MgO (Fm-3m), Sc on Mg's site next to a vacancy of Mg, charge +1, spin 1, about C2v symmetry / DD-PBE0 on HSE06 geometries (remark: HSE06, which gave the structure, may spread the hole too far) / net spin on all the Mg atoms: -0.03 electrons / net spin on all the O atoms: 2.03 electrons / net spin on all the Sc atoms: 0.00 electrons